Task: estimate the r²SCAN+D4 result for YSbSe3 in R3m.
Answer: modulus of rigidity (G) 20 GPa and Young's modulus of elasticity 50 GPa

Q: What does r²SCAN+rVV10 give for Mo11Hf6AuO48 in P1, No. 1?
A: The modulus of rigidity (G) is 22 GPa and the Young's modulus of elasticity is 56 GPa.

Task: estimate the r²SCAN+rVV10 result for Ni7B3 in P63mc, No. 186.
Answer: magnetization M 0.00 μ_B/atom

Q: What does r2SCAN meta-GGA give for B2 AlPd in Pm-3m, No. 221?
A: The bulk modulus B is 172 GPa.

Q: What does r2SCAN meta-GGA give for Sc6ZnTe2 in P-62m?
A: The magnetization M is 0.00 μ_B/atom.

Task: estimate the r2SCAN meta-GGA result for FeLu8Ge3O20 in P1, No. 1.
Answer: magnetization M 0.00 μ_B/atom

Task: estimate the optB88-vdW result for 1T-HfTe2 in P-3m1.
Answer: magnetization M 0.00 μ_B/atom

Task: estimate the r²SCAN, against HSE06's band edges result for interstitial bromine (Br_i) in TaBiO4 in P-1, No. 2.
Answer: depth of the donor charge transition level from the CBM 2.68 eV, acceptor energy level E_A measured from the top of the valence band 1.49 eV and deepest defect energy level (above the VBM or below the CBM, whichever is closer) 1.49 eV

Q: What does r²SCAN+rVV10 give for the (101) facet of In2AgLiS4 in I-4, No. 82?
A: The specific surface energy is 0.61 J/m^2.

Task: estimate the r2SCAN meta-GGA result for the (041) facet of Ga2ZnSc3 in Cmcm, No. 63.
Answer: work function 3.39 eV

Task: estimate the r²SCAN+rVV10 result for BiMgO3 in R3.
Answer: magnetization M 0.00 μ_B/atom

Q: What does r2SCAN meta-GGA give for the (0001) facet of Nb6Mn3O11 in P-3m1, No. 164?
A: The specific surface energy is 1.20 J/m^2.

Q: What does r2SCAN meta-GGA give for TiNb2C2 in R-3m?
A: The bulk modulus B is 236 GPa.

Q: What does r²SCAN+rVV10 give for Pb2SiSe4 in P21/c, No. 14?
A: The elongation of the equilibrium crystal shape is 1.01, the degree of flatness of the equilibrium particle shape is 1.5, the Wulff area fraction of the main facet family is 36 %, the weighted surface energy γ̄ (Wulff shape) is 0.31 J/m^2, the formation energy E_f of 5 nm NPs is -0.541 eV/atom and the sphericity of the equilibrium crystal shape is 0.875.

Q: What does r²SCAN+rVV10 give for PdHo5Sb2 in Pnma, No. 62?
A: The E_form is -0.98 eV/atom.

Q: What does r2SCAN meta-GGA give for Rb24La7NbSb16O48 in Cm?
A: The atomic volume is 21.2 Å³ per atom.

Q: What does HSE06 hybrid DFT give for InAuZr in F-43m, No. 216?
A: The calculated min. direct gap is 0.88 eV and the calculated E_g (with SOC) is 0.58 eV.

Task: estimate the r²SCAN+rVV10 result for 2H-TaS2.
Answer: E_exf per unit area 22.5 meV Å⁻² and exfoliation energy without dispersion correction 4.27 meV Å⁻²

Q: What does r2SCAN meta-GGA give for CuAuGa2O4 in P-6m2?
A: The atomic volume is 11.5 Å³ per atom.

Task: estimate the r²SCAN+rVV10 result for the (010) facet of Th2K2Se5 in Cmcm, No. 63 (remark: may be polar).
Answer: specific surface energy 0.67 J/m^2

Q: What does the study of adsorption in HSE06 (starting from r²SCAN's structures) give for the (101) facet of PdIrB in Fdd2, No. 43 (remark: on one of two sides that nearly tie)?
A: The sulfur adsorption energy calculated with the HSE06 hybrid functional is -1.76 eV.

Q: What does r2SCAN meta-GGA give for Sc4ZrN4 in I4/m?
A: The magnetization M is 0.00 μ_B/atom.

Q: What does r2SCAN meta-GGA give for Cr2W in Fd-3m, No. 227?
A: The magnetization M is 0.00 μ_B/atom.

Task: estimate the r2SCAN meta-GGA result for the (10-11) facet of TaN in P-62m, No. 189.
Answer: specific surface energy 2.58 J/m^2

Q: What does r2SCAN meta-GGA give for the (105) facet of Ru3CoSc4 in I4/mmm, No. 139?
A: The work function is 3.44 eV.

Task: estimate the r2SCAN meta-GGA result for the (30-31) surface of gamma-MoC in P-6m2.
Answer: specific surface energy 3.48 J/m^2

Task: estimate the DFT-LDA result for the (11-20) surface of Li2Mg2Cu in R-3m.
Answer: specific surface energy 0.93 J/m^2

Q: What does r2SCAN meta-GGA give for interstitial oxygen (O_i) in RuZr5Sb2 in I4/mcm, No. 140?
A: The binding energy of a single interstitial O atom is 5.41 eV, the partial atomic volume of a single added O atom is 8.3 Å³ and the change in total magnetization of the cell upon insertion of one O atom is 0.00 μB.

Q: What does r2SCAN meta-GGA give for the (20-21) facet of Ti3InN2 in P63/mmc, No. 194?
A: The specific surface energy is 1.64 J/m^2.

Task: estimate the r²SCANh result for Al24Ga7TlN32 in Cm, No. 8.
Answer: magnetization M 0.00 μ_B/atom

Q: What does r2SCAN meta-GGA give for Y2IrO6 in P21/c?
A: The E_form is -2.47 eV/atom.

Task: estimate the r2SCAN meta-GGA result for the (20-1) surface of GeMoO4 in C2/m.
Answer: work function 5.29 eV